Computed values

At the rev-vdW-DF2 level, the band of the O-H stretch of hydrogen-bonded OH bonded to Si (5 modes per cell) on α-quartz SiO2(10-10) with 7.6 vicinal silanols per nm² (supercell cross-section 1.3 nm²) (remark: not checked against measurements) shows an IIR per cell (E ⊥ surface) of 4.2 km/mol. At the r2SCAN+rVV10 level, the band of the rock of SiH3 bonded to N (mixed with the skeletal bend at Si bonded to four N; the higher in wavenumber of 2 such; one mode per cell) at the reacting site after the step N-H* + SiH3(NiPr2) → N-SiH3* + HNiPr2 on β-Si3N4(0001) with 6.0 NH2 and 6.0 NH per nm² (1.5 nm² cell) (remark: not checked against measurements; the product may have lower forms) shows an IIR per cell (E ⊥ surface) of 13 km/mol. According to GGA-PBEsol, the band of the bend of SiH bonded to Ru and three Si (the lower in wavenumber of 2 such; one mode per cell) at the reacting site after the step Si-H* + RuCp2 → Si-Ru(C5H5)* + CpH on Si(100)-(2×1)-H phase with all dimers doubly occupied as H–Si–Si–H (supercell cross-section 1.2 nm²) (remark: not checked against measurements; the product may have lower forms; rough, from few k-points) has an in-plane infrared intensity Ix + Iy per cell of 84 km/mol. At the r2SCAN+rVV10 level, the band of the skeletal bend at Al bonded to six O (mixed with the Al-O stretch of OH bonded to two Al and Mo; Al-O stretch of O bonded to two Al and Mo; one mode per cell) at the reacting site after the step O-H* + O-MoF5* → (O)2MoF4* + HF (earlier: MoF6 binds at O-H and loses F as HF) on hydroxylated α-Al2O3(0001), with 15.3 bridging OH per nm² (1.4 nm² cell) (remark: not checked against measurements; the product may have lower forms; less sure, as it couples to atoms that were held) shows an IIR per cell (E ⊥ surface) of 5.1 km/mol. At the GGA-PBEsol level, the band of the O-H stretch of hydrogen-bonded OH bonded to Si (mixed with the N-H stretch of hydrogen-bonded NH bonded to two Si; the lower in wavenumber of 2 such; one mode per cell) on Si2N2O (amorphous surface, NH2: 1.7 nm⁻², OH: 3.4 nm⁻², NH: 3.4 nm⁻²) (supercell cross-section 1.2 nm²) (remark: not checked against measurements; one small patch, and a learned potential made the glass; rough, from few k-points) shows an in-plane infrared intensity Ix + Iy per cell of 1100 km/mol. According to r2SCAN+rVV10, the band of the symmetric Ru-O stretch of O bonded to three Ru (mixed with the motion of the slab's own bonds; 4 modes per cell) on Ru(0001), with a quarter layer of O in hcp hollows (2×2) (1.0 nm² cell) (remark: not checked against measurements) has an IIR per cell (E ⊥ surface) of 15 km/mol. At the rev-vdW-DF2 level, the band of the Hf-O stretch of OH bonded to two Hf (mixed with the skeletal bend at Hf bonded to three Br and three O; one mode per cell) at the reacting site after the step O-H* + HfBr4 → O-HfBr3* + HBr on HfO2(-111) (monoclinic, hydroxylated, terminal OH 2.3/nm², bridging OH 2.3/nm²) (supercell cross-section 1.3 nm²) (remark: not checked against measurements; the product may have lower forms; less sure, as it couples to atoms that were held) shows an IIR per cell (E ⊥ surface) of 6.5 km/mol. According to GGA-PBEsol, the band of the O-H stretch of OH bonded to Ge (one mode per cell) at the reacting site after the step O-H* + Hf(NEtMe)4 → O-Hf(NEtMe)3* + HNEtMe on Ge(100)-(2×1):H,OH (one of each per dimer, OH at the same end of every dimer in a row) (supercell cross-section 1.3 nm²) (remark: not checked against measurements; the product may have lower forms; rough, from few k-points) has an in-plane infrared intensity Ix + Iy per cell of 190 km/mol.